Calculations on ordered Cd0.6Zn0.4S0.8Se0.2 (#160) (-1.5% uniaxial strain along [11-20]) with HSE06 yield a lattice constant c of 50.45 Å, a density of 4.729 g/cm³, a mean distance to the nearest neighbour of 2.447 Å, a shortest distance from Zn to its first shell of neighbours of 2.339 Å, a longest distance from Zn to its first shell of neighbours of 2.446 Å and a mean transverse strain of 0.472 %. Calculations on Rb2SCl4IBr (#107) with r2SCAN+D3(BJ)-ATM+SOC yield a calculated band gap of 1.35 eV. Calculations on NiPt2Rh (P4/mmm) with optPBE-vdW yield a density of states within about 0.4 eV of the Fermi level of 1.547 states/eV per atom, a spin polarisation near the Fermi level of -24.11 % and a largest spin moment on one atom of 0.722 μB. Calculations on ordered BaHf0.5Zr0.5SiO5 (#2) with r2SCAN yield a static permittivity of 14.7.